DFT results

caesium hexafluorosilicate (Cs2SiF6) (Fm-3m, #225), -1% biaxial strain in the (111) plane / GW (G0W0@PBEsol) / calculated lowest direct bandgap 10.74 eV
MoN4Na2Sn (I-4, #82) / PBEsol / static dielectric constant κ 12.6